ScFe6Ga6 in Immm
functional: DFT-r2SCAN
calculated band gap: 0.00 eV

W2CoNiSi2 in P21/m
functional: DFT-r2SCAN
formation enthalpy: -0.39 eV per atom

Sr2FeRuO6 in I4/m
functional: DFT-r2SCAN
formation enthalpy: -2.23 eV per atom

Ga2Cr3O8 in P-1
functional: r²SCAN+U
remark: the magnetic order is undecided
maximum atomic magnetic moment μ_max: 2.30 Bohr magnetons
saturation magnetization: 0.00 T
energy of the lowest non-ferromagnetic order relative to the ferromagnetic state: -1 meV per magnetic atom